## monoclinic SnTiLi4N4 in No. 12
DFT-PBEsol results
hole mass (harmonic mean over directions): 0.557 m_e
shear modulus (Hill average): 100.8 GPa
Young's modulus (Hill average): 239.2 GPa
highest zone-centre vibration of the computed cell: 635.0 cm⁻¹
Poisson's ratio (Hill average): 0.187
longitudinal speed of sound in a polycrystal: 7.680 km/s

## triclinic PbMgSeS in No. 1
r2SCAN+rVV10 results
hole mass (harmonic mean over directions): 0.694 m_e

## Ba4O3 in P-43m
DFT (r2SCAN) results
hole mass (harmonic mean over directions): 0.498 m_e

## rhombohedral BiLi2NaI6 in No. 146
TASK results
hole mass (harmonic mean over directions): 1.637 m_e

## LuBr2Cl in P1
optB88-vdW results
hole mass (harmonic mean over directions): 1.136 m_e
shear modulus (Hill average): 6.93 GPa
Young's modulus (Hill average): 17.73 GPa
Poisson's ratio (Hill average): 0.279

## Na2Mg2PSb in P4mm
TASK results
remark: doubtful
hole mass (harmonic mean over directions): 0.570 m_e

## rhombohedral ordered In0.75Ga0.25P0.75Sb0.25 in No. 160
r2SCAN+SOC results
remark: doubtful: the gap is so narrow that the bands may be inverted
hole mass (harmonic mean over directions): 0.101 m_e

## Be2Si2PBi3 in C2
DFT (r2SCAN) results
hole mass (harmonic mean over directions): 0.145 m_e